DFT results

GGA-PBEsol predicts that YSc2InN4 (I-4m2) has a calculated smallest direct gap of 0.667 eV.